## Zr2TiGeO8 in Cmm2, neutral Ge-on-Zr antisite (site 1 of 2), 24-atom cell, from the pure elements
GGA-PBEsol results
defect formation energy: 5.65 eV